AsBa<sub>3</sub>Na<sub>3</sub>Sb<sub>2</sub> [P-62m]; PET-OMat-S (machine-learned potential); lowest optical phonon frequency at Γ (imaginary shown as negative) 65.30 cm^-1
CrPd<sub>8</sub> [I4/mmm]; PET-OMat-S (machine-learned potential) (remark: not the ground state); lowest optical phonon frequency at Γ (imaginary shown as negative) 101.9 cm^-1
B<sub>2</sub>CS [I-42d]; DFT-PBEsol; lowest optical phonon frequency at Γ (imaginary shown as negative) 387.5 cm^-1
Sr2PdCuAs4 [Amm2]; PET-OMAD-S (machine-learned potential); lowest optical phonon frequency at Γ (imaginary shown as negative) 53.67 cm^-1